{"compound": "dissociative attachment process e + RuFCl₂ → F⁻ + RuCl₂ in the gas phase", "method": "ωB97M-V//ωB97X-D3(BJ)", "remark": "not checked against measurements", "thermochemical threshold energy at 0 K [eV]": -0.08}
{"compound": "pentamolybdenum trisilicide (Mo₅Si₃)", "space_group": "#140", "system": "vacant Mo site (VMo), site symmetry -42m, multiplicity 4", "method": "r2SCAN + dilute-defect thermodynamics with r2SCAN vibrations", "remark": "this method missed its lab check on diffusion in compounds", "log10 of the equilibrium concentration per lattice site at 400 °C (stoichiometric crystal)": -8.6, "log10 of the equilibrium concentration per lattice site at 400 °C (0.2 at.% excess Mo)": -11.0, "log10 of the equilibrium concentration per lattice site at 400 °C (0.2 at.% excess Si)": -5.9}